Computed values

Q: What does r²SCAN+U shifted to the HSE06 gap give for the silver cobalt fluoride AgCoF4 (C2/m)?
A: The calculated absorption onset energy minus bandgap is 0.01 eV, the direct-transition absorption onset at α = 10 × 10⁴ cm⁻¹ is 2.27 eV, the α at 589 nm (direct transitions only) is 0.00 per μm and the ideal solar cell efficiency for a 0.5 μm thick absorber with direct absorption only is 18.4 %.

Task: estimate the r²SCAN+rVV10 shifted to the HSE06 gap result for ordered In0.5GaAl0.5Se3 (C2/c).
Answer: calculated absorption onset energy minus bandgap 0.17 eV, direct-transition absorption onset at α = 10 × 10⁴ cm⁻¹ 2.34 eV, α at 589 nm (direct transitions only) 7.1 per μm and ideal solar cell efficiency for a 0.5 μm thick absorber with direct absorption only 27.6 %

Q: What does r²SCAN shifted to the HSE06 gap + spin-orbit coupling give for the rubidium bismuth tin sulfide RbBiSnS3 (P21/m)?
A: The calculated absorption onset energy minus bandgap is 0.20 eV, the direct-transition absorption onset at α = 10 × 10⁴ cm⁻¹ is 2.57 eV, the α at 589 nm (direct transitions only) is 6.0 per μm and the ideal solar cell efficiency for a 0.5 μm thick absorber with direct absorption only is 24.0 %.

Q: What does r²SCAN+rVV10 shifted to the HSE06 gap give for the radium cadmium phosphide RaCd2P2 (P-3m1)?
A: The calculated absorption onset energy minus bandgap is 0.10 eV, the direct-transition absorption onset at α = 10 × 10⁴ cm⁻¹ is 2.26 eV, the α at 589 nm (direct transitions only) is 7.9 per μm and the ideal solar cell efficiency for a 0.5 μm thick absorber with direct absorption only is 30.2 %.

Task: estimate the r²SCAN+rVV10 shifted to the HSE06 gap result for CdSrBaAsP (Cmc21).
Answer: calculated absorption onset energy minus bandgap 0.17 eV, direct-transition absorption onset at α = 10 × 10⁴ cm⁻¹ 2.43 eV, α at 589 nm (direct transitions only) 5.1 per μm and ideal solar cell efficiency for a 0.5 μm thick absorber with direct absorption only 27.1 %

Task: estimate the r²SCAN+rVV10 shifted to the HSE06 gap result for LiCeEuSe3 (Cmcm).
Answer: calculated absorption onset energy minus bandgap 0.01 eV, direct-transition absorption onset at α = 10 × 10⁴ cm⁻¹ 1.51 eV, α at 589 nm (direct transitions only) 17 per μm and ideal solar cell efficiency for a 0.5 μm thick absorber with direct absorption only 32.1 %

Q: What does r²SCAN shifted to the HSE06 gap give for Tl2MgPu3O12 (C2/m)?
A: The calculated absorption onset energy minus bandgap is 0.02 eV, the direct-transition absorption onset at α = 10 × 10⁴ cm⁻¹ is 2.60 eV, the α at 589 nm (direct transitions only) is 0.00 per μm and the ideal solar cell efficiency for a 0.5 μm thick absorber with direct absorption only is 10.4 %.

Q: What does r²SCAN+rVV10 shifted to the HSE06 gap give for GaPSe4 (C2/c)?
A: The calculated absorption onset energy minus bandgap is 0.49 eV, the direct-transition absorption onset at α = 10 × 10⁴ cm⁻¹ is 3.26 eV, the α at 589 nm (direct transitions only) is 0.00 per μm and the ideal solar cell efficiency for a 0.5 μm thick absorber with direct absorption only is 10.7 %.

Task: estimate the r²SCAN+rVV10 shifted to the HSE06 gap result for the sodium thallium neptunium telluride Na2TlNp3Te6 (C2/m).
Answer: calculated absorption onset energy minus bandgap 0.12 eV, direct-transition absorption onset at α = 10 × 10⁴ cm⁻¹ 2.02 eV, α at 589 nm (direct transitions only) 21 per μm and ideal solar cell efficiency for a 0.5 μm thick absorber with direct absorption only 27.4 %

Task: estimate the r²SCAN+rVV10 shifted to the HSE06 gap result for ordered Cs1.5Rb0.5NaBi (P3m1).
Answer: calculated absorption onset energy minus bandgap 0.29 eV, direct-transition absorption onset at α = 10 × 10⁴ cm⁻¹ 1.69 eV, α at 589 nm (direct transitions only) 35 per μm and ideal solar cell efficiency for a 0.5 μm thick absorber with direct absorption only 13.4 %

Task: estimate the r²SCAN shifted to the HSE06 gap result for the radium copper scandium oxide Ra4Cu2Sc2O9 (Fmmm).
Answer: calculated absorption onset energy minus bandgap 0.10 eV, direct-transition absorption onset at α = 10 × 10⁴ cm⁻¹ 2.56 eV, α at 589 nm (direct transitions only) 0.00 per μm and ideal solar cell efficiency for a 0.5 μm thick absorber with direct absorption only 13.9 %

Q: What does r²SCAN+rVV10 shifted to the HSE06 gap give for the potassium barium uranium selenide K2BaUSe4 (P2/m)?
A: The calculated absorption onset energy minus bandgap is 0.36 eV, the direct-transition absorption onset at α = 10 × 10⁴ cm⁻¹ is 3.40 eV, the α at 589 nm (direct transitions only) is 0.00 per μm and the ideal solar cell efficiency for a 0.5 μm thick absorber with direct absorption only is 7.4 %.

Task: estimate the r²SCAN shifted to the HSE06 gap result for AgLaOSe (P4/nmm).
Answer: calculated absorption onset energy minus bandgap 0.05 eV, direct-transition absorption onset at α = 10 × 10⁴ cm⁻¹ 3.23 eV, α at 589 nm (direct transitions only) 0.00 per μm and ideal solar cell efficiency for a 0.5 μm thick absorber with direct absorption only 17.0 %

Q: What does r²SCAN+rVV10 shifted to the HSE06 gap give for the strontium magnesium arsenide SrMg2As2 (P-3m1)?
A: The calculated absorption onset energy minus bandgap is 0.48 eV, the direct-transition absorption onset at α = 10 × 10⁴ cm⁻¹ is 2.86 eV, the α at 589 nm (direct transitions only) is 0.00 per μm and the ideal solar cell efficiency for a 0.5 μm thick absorber with direct absorption only is 10.4 %.

Q: What does r²SCAN shifted to the HSE06 gap give for UH2Te (Pmmn)?
A: The calculated absorption onset energy minus bandgap is 0.15 eV, the direct-transition absorption onset at α = 10 × 10⁴ cm⁻¹ is 1.43 eV, the α at 589 nm (direct transitions only) is 16 per μm and the ideal solar cell efficiency for a 0.5 μm thick absorber with direct absorption only is 28.4 %.

Task: estimate the r²SCAN+rVV10 shifted to the HSE06 gap result for the barium bismuth aluminum selenide Ba2BiAlSe5 (Cmc21).
Answer: calculated absorption onset energy minus bandgap 0.28 eV, direct-transition absorption onset at α = 10 × 10⁴ cm⁻¹ 3.13 eV, α at 589 nm (direct transitions only) 0.00 per μm and ideal solar cell efficiency for a 0.5 μm thick absorber with direct absorption only 8.8 %